Calculated properties

compound, system, theory, remark, Arrhenius activation energy for product desorption into the gas phase at 250 °C [eV], log10 of the desorption rate constant of the gaseous product in s⁻¹ at 250 °C
"model SiOCH: methylated a-SiO₂, 2.8 Si-CH₃ nm⁻², 1.4 OH nm⁻²", "reaction O-H* + AlMe3 → O-AlMe2* + CH4 (AlMe3 = trimethylaluminium), 1.45 nm² supercell, gas pressure 10 Pa", transition-state theory on ωB97M-V//r²SCAN+rVV10, not checked against measurements; one patch of a glass that a learned potential made; the slab may have a lower form, 0.07, 12.7